With r2SCAN meta-GGA, we obtain for ZnNa6S4 [P6_3mc, #186] a largest longitudinal e of 0.44 C/m², a largest longitudinal d of 11.7 pC/N, a largest shear d of 13.8 pC/N, a size of hydrostatic d of 2.6 pC/N, a largest longitudinal g of 148 mV m/N and a largest thickness coupling k2 of 4.7 %.